Calculated properties

* zirconium tungsten aluminum carbide ZrWAlC (P-3m1), P3m1 chemical order, 17% hetero-pairs: rSCAN (remark: doubtful: it includes the strain energy of another functional's geometry) ΔE relative to the P-6m2 configuration -1.887 meV atom⁻¹
* Ga2SeS (P-3m1), P-3m1 order with 0% unlike pairs: MACE-MPA-0+D3(BJ) (machine-learned potential) ΔE relative to the P-6m2 configuration -4.118 meV atom⁻¹
* Mo1 Se1 Te1 (P3m1), P3m1 chemical order, 14% hetero-pairs: r²SCAN (remark: doubtful: it includes the strain energy of another functional's geometry) ΔE relative to the P-6m2 configuration -2.978 meV atom⁻¹
* Mo1 S1 Se1 (P63mc): MACE-MPA-0+D3(BJ) (machine-learned potential) ΔE relative to the P-6m2 configuration -1.180 meV atom⁻¹